Calculated properties

Rb2SrCd2O4 [C2/m] | DFT (LDA) | softest optical mode frequency at q = 0 (negative if unstable) 74.86 cm^-1
Mg2SeS [P4/mmm], 1 + 1 superlattice | DFT (PBEsol) | V/N 18.8 Å³/atom
Al2PbBr6 [R3] | vdW-DF2 (remark: without LO-TO splitting) | highest-frequency Γ mode without LO–TO splitting 453 cm^-1
ordered In0.4Ga0.6P0.4Sb0.6 [R3m] | DFT (PBEsol) | V/N 27.3 Å³/atom
Ga3VO7 [R3m], (11-20) in-plane biaxial strain of +2%, no out-of-plane cell relaxation | sX-LDA | calculated energy band gap 4.93 eV
ordered Ge0.375Si0.625 [R3m], +1.6% [0001] uniaxial strain | hybrid DFT (HSE06) | lattice parameter a 3.897 Å | length of lattice vector c 38.90 Å | crystal density 3.490 g cm⁻³ | mean nearest-neighbour (NN) spacing 2.393 Å | shortest Si nearest-neighbour distance 2.377 Å | longest center-to-vertex distance in the Si coordination polyhedron 2.434 Å
BaSrCuAs2 [Cmc21], +1.5% shear deformation between [001] and [010] | DFT (PBEsol) | mean nearest-neighbour (NN) spacing 2.731 Å | shortest Ba nearest-neighbour distance 3.120 Å | longest center-to-vertex distance in the Ba coordination polyhedron 3.896 Å
B2NP [I-42d] | SOGGA11 | compression modulus 253 GPa
RbLi2ScSb2 [P-3m1] | SG4 | formation energy from the elements -0.65 eV atom⁻¹
Ba2NiGe [R3m] | PET-OMat-S (machine-learned potential) | V/N 37.3 Å³/atom
HgPb3Sn2Te6 [C2/m] | DFT (r2SCAN) | crystal density 7.687 g cm⁻³ | mean nearest-neighbour (NN) spacing 3.156 Å | lattice parameter a 19.91 Å | unit-cell parameter b 4.523 Å | length of lattice vector c 8.995 Å | β (conventional cell) 103.1 deg
Tl3NbS4 [I-43m] | DFT (r2SCAN) | static dielectric constant 19.2
YScIn2N4 [P4/mmm], (001) in-plane biaxial strain of +3.6%, no out-of-plane cell relaxation | DFT (PBEsol) | energy difference ΔE with respect to the unstrained lattice 37.82 meV per atom | average in-plane normal stress (+ tensile, − compressive) 11.95 GPa
SrAgBi [P63/mmc] | MACE-MPA-0+D3(BJ) (machine-learned potential) (remark: without LO-TO splitting) | highest-frequency Γ mode without LO–TO splitting 134 cm^-1
NbVF6 [I4/mmm] | HISS | V/N 16.6 Å³/atom
Cs3Au2Cl [P4/mmm] | DFT (r2SCAN) | static dielectric constant 8.2